First-principles data

Task: estimate the HSE06 at r2SCAN's lattice result for vanadium (V, which isn't a vacancy) on Si's site next to interstitial C in 4H-SiC [P63mc] (4H polytype, charge +3, Cs symmetry).
Answer: mean separation of the defect's carbon atom from 2 neighbouring carbon atoms 1.407 Å